Computed values

DFT (PBEsol) run on Zr2Ti3N5 in R-3m, +4.5% shear strain between [0001] and [1-100] finished: density of states within about 0.2 eV of the Fermi level = 0.364 states/eV per atom